Formula, System, Functional, Remark, E(TS) − E(free molecule) − E(empty glass) [eV], Barrier height from the molecule's lowest-energy configuration adjacent to the bond [eV]
fluorinated silicate glass (SiOF) containing 7 at.% F (Si36F8O68 cell), "reaction Si-O + H2 → Si-H + H-O of one molecule with one Si-O bond, at one 1.62 Å bond picked for a low transition state, with the attacked Si bonded to 1 F and 3 O, and the leaving O to 2 Si at an angle of 122° to the bond", rev-vdW-DF2 on r2SCAN+rVV10 geometries, "barely checked against measurements; the glass is a bond-switching model; probably about 0.2 eV too low, to judge by coupled cluster on molecules", 2.22, 2.29